Computed values

When HCOOH(a) → HCOO(a) + H(a) on Ru(10-15) precovered with 0.6 p-cymene/nm² (1.69 nm² cell, cymene: p-cymene) is calculated with rev-vdW-DF2 (remark: not checked against measurements; an adsorbed state may be short-lived; the search may have missed a lower arrangement of the layer), the reaction energy (each species adsorbed separately) is -1.23 eV.
We ran r2SCAN on copper interstitial at the Ga-core Lomer edge dislocation in gallium phosphide (GaP) in F-43m, cubic (Burgers vector 1/2⟨110⟩, line along ⟨110⟩, glide plane (001), core structure: 5/7 ring, one defect per 15.4 Å of line) (remark: this method missed its lab check in Si; may be much too strong, as the cell's other dislocations add to the shear; includes the potential of a charged line, which depends on the cell; the crystal between the cell's cores is strongly sheared) and found that its binding energy to the dislocation (positive if they attract, Fermi level 0.34 eV above the valence band) is 1.04 eV and its binding energy to the dislocation (positive if they attract, Fermi level 1.14 eV above the valence band) is 1.04 eV.
When interstitial Pd (Pd_{i}) in rhombohedral bismuth telluride (under the most favourable growth conditions for the dopant, Δμ_Pd = -0.54 eV relative to the elemental phase) is calculated with r2SCAN+rVV10 with HSE06 band edges (remark: a lower state may be missing; the defect may not keep this charge in a larger cell; not checked against measurements), the formation energy with Fermi level at valence band top (charge +3) is 1.16 eV.
We ran r2SCAN on HSE06 geometries on Ge on Ga's site next to interstitial N in wurtzite GaN in P63mc (charge +1, spin 1/2, about C1 symmetry, nucleus: N with 1 N at 1.33 Å, 1 Ge at 1.80 Å and 1 Ga at 1.91 Å, part of the defect, 1.33 Å from the atom with the most spin) and found that its quadrupole coupling eQVzz/h of ¹⁴N is -4.42 MHz and its net spin on the atom (in its Voronoi cell) is 0.279 electrons.